DFT results

| crystal | symmetry | theory | remark | energy of mixing from HfTiO4 and ZrTiO4 in the Pmmm structure [meV/atom] |
|---|---|---|---|---|
| HfZrTi2O8 | Pmmm, orthorhombic | PBEsol | doubtful: the cell and its end members may not have kept one structure | 0.199 |